First-principles data

formula	system	functional	force pulling the TiO fragment back toward the surface at 8.77 fs [eV/Å]	force pulling the TiO fragment back toward the surface at 18.26 fs [eV/Å]	force pulling the TiO fragment back toward the surface at 28.79 fs [eV/Å]	force pulling the TiO fragment back toward the surface at 41.56 fs [eV/Å]	force pulling the TiO fragment back toward the surface at 54.63 fs [eV/Å]	force pulling the TiO fragment back toward the surface at 74.28 fs [eV/Å]
clean TiN(100) after replacing N with 2 O at 8.4 nm⁻²	recoil ejection of TiO from the surface, TiO (bridging ligands included) given a 12.57 eV kick normal to and out of the surface, 1 Ti-N, 3 Ti-O and 2 O-Ti bonds to the surface, Ti lying 2.55 Å below the top atom, 0.71 nm² lateral cell, 0 K, one MD run	r²SCAN molecular dynamics	2.89	4.66	4.97	3.93	2.92	1.46